Formula & Symmetry & System & Theory & Remark & Solution energy (against bulk Re and bulk Co) [eV] \\
\hline
CoSi2 (cobalt disilicide) & Fm-3m, #225 & Re_{Co} defect & optB86b-vdW on r2SCAN geometries & not checked against measurements & 2.45 \\